According to PET-OMat-S+D3(BJ) (machine-learned potential), the tin platinum sulfide SnPtS4 (#12) has a bulk modulus of 39 GPa.

At the PBEsol level, GaP (F-43m) (on the lattice of GaAs) shows a bulk modulus of 47 GPa. In the lab, unstrained GaP (cubic, F-43m) shows a bulk modulus of 89 GPa.

According to GFN1-xTB (tight binding), ordered GaP0.5As0.5 (#156) (on the lattice of In2PAs) has a bulk modulus of 28 GPa.

At the MACE-MPA-0 (machine-learned potential) level, defect chalcopyrite CdGa2Te4 (I-4) shows a bulk modulus of 27 GPa.

At the rev-vdW-DF2 level, germanane (germanium monohydride) (#164) (on the lattice of SiH) shows a bulk modulus of 29 GPa.

At the PET-MAD-S 1.6 (machine-learned potential) level, In2GaPAs2 (#156) shows a bulk modulus of 61 GPa.

At the PBEsol level, zinc-blende GaN (F-43m) shows a bulk modulus of 188 GPa. Experimentally, GaN (hexagonal, P63mc) has a bulk modulus of 193 GPa (isotropic Voigt average from measured single-crystal stiffnesses).

At the PET-OMat-S (machine-learned potential) level, Ni4GeS8 (#216) shows a bulk modulus of 59 GPa.

According to SevenNet-0 (machine-learned potential), the scandium lutetium tantalum oxide ScLuTa2O8 (#44) has a bulk modulus of 184 GPa.

At the PBEsol level, the palladium platinum iodide PdPtI4 (#7) shows a bulk modulus of 13 GPa.

At the PET-OMAD-S (machine-learned potential) level, intermetallic HfCu (#166) shows a bulk modulus of 106 GPa.

According to GFN1-xTB (tight binding), rhombohedral graphite (carbon) (started as R-3m (form 1)) has a bulk modulus of 181 GPa. As measured, C (diamond, Fd-3m) has a bulk modulus of 435 GPa.